First-principles data

NiAs-type magnesium telluride
functional: r²SCAN0
remark: doubtful: it includes the strain energy of another functional's geometry
energy relative to the zinc blende structure: 60.73 meV/atom